DFT results

formula & system & theory & remark & result \\
\hline
thermal ALD of Ru on Ru(0001) from Ru(CH2CHCH2)2(cod), then NH3, then H2 & doses: 10 Pa for 2 s then 100 Pa for 10 s then 100 Pa for 10 s, with 5 s purges, cod: 1,5-cyclooctadiene & a mean-field microkinetic model on rev-vdW-DF2 (worse than guessing on published processes) & this model missed its lab check; the model has no sink for the precursor's carbon, so any that stays limits growth; no growth of Ru, with solid C favoured; that may be false, as this functional puts deposition too far uphill & net Ru loading per cycle at T = 100 °C 0.00 atoms/nm²; net Ru loading per cycle at T = 200 °C 0.00 atoms/nm²; net Ru loading per cycle at T = 300 °C 0.00 atoms/nm² \\
thermal ALD of RuSi on Ru/Si-terminated CsCl-type RuSi(110) from Ru(acac)2(CO)2, then SiH4 & doses: 10 Pa for 2 s then 100 Pa for 10 s, with 5 s purges, acac: acetylacetonate & a mean-field microkinetic model on RPBE//rev-vdW-DF2 (worse than guessing on published processes) & this model missed its lab check; the model has no sink for the precursor's carbon, so any that stays limits growth; saturation is unsure, as dense layers rebuild the surface; no growth of RuSi; that may be false, as this functional puts deposition too far uphill & net Ru loading per cycle at T = 400 °C 0.00 atoms/nm²; net Si loading per cycle at T = 400 °C 0.00 atoms/nm² \\